Simulation summary

Compound & Space group & System & Theory & Remark & Result \\
\hline
Pb2MnHgO4 & P4/mmm & - & DFT (PBE) & - & calculated Eg 0.28 eV \\
SnC & P63mc, #186 & at 4 GPa & PBE+D3(BJ) & - & calculated minimum direct energy gap 1.211 eV \\
CoNi2Si6 & Immm & -1.5% biaxial strain in the (001) plane & r2SCAN meta-GGA & - & density of states N(E) averaged over approximately EF ± 0.2 eV 0.123 states/eV per atom; strain energy 6.635 meV per atom; half-trace of the in-plane stress tensor (compression negative) -5.814 GPa \\
VSe2 & - & two-dimensional crystal, on the lattice of NbSe2 & DFT (PBE) & - & E_vac − EF 5.17 eV \\
InGa4AlP6 & P3m1 & - & PET-MAD-S 1.6 (machine-learned potential) & - & formation energy from the elements -0.50 eV per atom \\
pre-perovskite PbTiO3 & I4/m, #87 & - & r2SCAN meta-GGA & - & calculated Eg 2.57 eV \\
Mn2Sb2Te5 & P-3m1, #164 & spins alternating (10-11) planes & rev-vdW-DF2 & - & V/N 28.6 Å3/atom \\
B2NAs & P-6m2, #187 & on the lattice of B2NP & DFT-LDA & - & calculated Eg 0.00 eV \\
W3MoSe4Te4 & Pmm2, #25 & - & PBE+D3(BJ) & - & V/N 22.1 Å3/atom \\
B2NP & Cm & - & HSE06@PBE & - & calculated minimum direct energy gap 1.993 eV \\
ZnAl2ZrN4 & Pm, #6 & - & DFT (PBEsol) & - & me* 0.35 mₑ \\
SnMoS3Se & P3m1, #156 & - & PBE+D3(BJ) & - & density of states N(E) averaged over approximately EF ± 0.2 eV 0.290 states/eV per atom \\
Sr2NbSnO6 & P4/m, #83 & - & DFT (PBE) & - & formation energy from the elements -2.51 eV per atom \\
LiNbO3-type LiTaO3 & - & +3.6% biaxial strain in the (0001) plane & GLLB-SC & doubtful & me* 1.30 mₑ \\
24R-SiC & R3m & +1.2% shear strain between [0001] and [1-100] & DFT-LDA & - & average nearest-neighbor distance 1.876 Å; d_min(Si–first shell) 1.874 Å; maximum first-shell Si–neighbour separation r_max 1.886 Å \\
PdIrSi2 & Pmm2 & - & DFT-LDA & - & density of states N(E) averaged over approximately EF ± 0.4 eV 0.296 states/eV per atom \\